First-principles data

## Ba4SnGeP4 in P21
HSE results
remark: doubtful: it includes the strain energy of another functional's geometry
ΔE_mix vs. P21/c Ba₂GeP₂ and P21/c Ba₂SnP₂: 7.111 meV atom⁻¹